Simulation summary

According to r2SCAN, Cs2LiNd(BO3)2 (space group Pbcm) has a distance between the nearest boron and oxygen atoms of 1.37 Å, a distance between the nearest lithium and oxygen atoms of 1.88 Å, a distance between the nearest neodymium and oxygen atoms of 2.42 Å and a distance between the nearest cesium and oxygen atoms of 2.90 Å.

According to r2SCAN, NaPuO3 (space group Pnma) has a distance between the nearest plutonium and oxygen atoms of 2.07 Å and a distance between the nearest sodium and oxygen atoms of 2.39 Å.